Mg₃HfCu₈ (space group P3m1, no. 156) by derived from VASP (r2SCAN) and from the RPA on formation and cohesion (on r2SCAN's orbitals) → RPA–DFT formation energy discrepancy 0.01 eV atom⁻¹